DFT results

Mg2Zr3N5 (C2/m), (10-3) surface; r²SCAN; electron work function 2.29 eV
MnFe6Co(11-26) slab (R-3m); r²SCAN; electron work function 3.99 eV
Ti7Nb2N9(100) slab (Fm-3m); r²SCAN; electron work function 2.95 eV
Ti6N5(11-20) slab (P63/mcm); r²SCAN; electron work function 3.37 eV